First-principles data

According to CHGNet 0.3.0 (machine-learned potential), CuAu-I ordered InGaAs2 (P-4m2) (+1.6% biaxial strain in the (001) plane) has a total energy per atom referenced to zero strain of 1.073 meV/atom and an avg. in-plane stress (+ = tension) of 0.362 GPa. According to SevenNet-l3i5 (machine-learned potential), RuIn₃ (P4₂/mnm) (+3% axial strain in the [110] direction) has a total energy per atom referenced to zero strain of 5.378 meV/atom and a longitudinal stress in uniaxial tension (+) or compression (−) of 2.444 GPa.